Simulation summary

calcium magnesium nitride (CaMg2N2) (space group P-3m1) by a fit to the RPA's screening (on r2SCAN's bands) → reciprocal screening length 1.32 Å⁻¹
SnAl2ZnAs4 (space group I-4) by a fit to the RPA's screening (on r2SCAN's bands) → reciprocal screening length 1.17 Å⁻¹
sodium thiophosphate (Na3PS4) (space group Pmn21) by a fit to the RPA's screening (on r2SCAN's bands) → reciprocal screening length 1.15 Å⁻¹
In2MgSe2S2 (space group R-3m) by a fit to the RPA's screening (on r2SCAN's bands) → reciprocal screening length 1.19 Å⁻¹
BaGa2Se4 (space group Cccm) by a fit to the RPA's screening (on r2SCAN's bands) → reciprocal screening length 1.19 Å⁻¹
α-mercuric iodide (space group P42/nmc) by a fit to the RPA's screening (on r2SCAN's bands) → reciprocal screening length 1.14 Å⁻¹
matlockite (PbClF) (space group P4/nmm) by a fit to the RPA's screening (on r2SCAN's bands) → reciprocal screening length 1.29 Å⁻¹
β-Na2S2 (space group P63/mmc) by a fit to the RPA's screening (on r2SCAN's bands) → reciprocal screening length 1.16 Å⁻¹
AcNaPo2 (space group R-3m) by a fit to the RPA's screening (on r2SCAN's bands) → reciprocal screening length 1.11 Å⁻¹
PbBrCl3 (space group P-1) by a fit to the RPA's screening (on r2SCAN's bands) → reciprocal screening length 1.20 Å⁻¹
Ba3PI3 (space group Pm-3m) by a fit to the RPA's screening (on r2SCAN's bands) → reciprocal screening length 1.10 Å⁻¹
BiSrRb (space group P4/nmm) by a fit to the RPA's screening (on r2SCAN's bands) → reciprocal screening length 1.02 Å⁻¹
GaSi3P (space group Pmn21) by a fit to the RPA's screening (on r2SCAN's bands) → reciprocal screening length 1.22 Å⁻¹
Mg2Al2Se5 (space group P-3m1) by a fit to the RPA's screening (on r2SCAN's bands) → reciprocal screening length 1.20 Å⁻¹
VNb3B4O16 (space group P-4m2) by a fit to the RPA's screening (on r2SCAN's bands) → reciprocal screening length 1.47 Å⁻¹
AuKTe (space group Pmma) by a fit to the RPA's screening (on r2SCAN's bands) → reciprocal screening length 1.12 Å⁻¹